When a Co substitutional on As (Co_As) in α-As2Te3 (Wyckoff letter i, multiplicity 4, bonded to 6 Te, mean bond length 2.88 Å) is calculated with r²SCAN+rVV10, the distance between Co and its nearest neighbor Te in the 0 charge state is 2.54 angstrom and the Co off-site displacement, q = 0 is 0.14 angstrom.

We ran DD-RSH-CAM on a Co substitutional on Mg (Co_Mg) in ordered Mg0.75Cd0.25Te (space group P-43m) (atomically ordered alloy) and found that its distance between Co and its nearest neighbor Te in the 0 charge state is 2.73 angstrom and its Co off-site displacement, q = 0 is 0.01 angstrom.